DFT results

We ran Stillinger-Weber (force field) on Zn₃SSeTe (Imm2, No. 44) (remark: without LO-TO splitting) and found that its top optical phonon is 426 cm⁻¹.
We ran GGA-PBEsol on Au₃Pd₂Cu₂Al₂ (P3m1, No. 156) and found that its volume is 15 Å³ per atom.
When Ti3MoSi3Ge (Pm) is calculated with GGA-PBE, the density is 5.467 g/cm³, the mean distance to the nearest neighbour is 2.495 Å, the lattice constant a is 5.019 Å, the lattice constant b is 3.631 Å, the lattice constant c is 7.049 Å and the β of the conventional cell is 110.4 °.
When Ta4NbHfC4 (C2/m) is calculated with GGA-PBE, the density is 13.18 g/cm³, the mean distance to the nearest neighbour is 2.197 Å, the lattice constant a is 15.20 Å, the lattice constant b is 3.171 Å, the lattice constant c is 5.494 Å and the β of the conventional cell is 96.92 °.